First-principles data

We ran r2SCAN+rVV10 on the (001) surface of Ti3Sn5S12 in Pm (ending in S over Sn, from the bulk band edges) and found that its ionisation energy is 5.5 eV.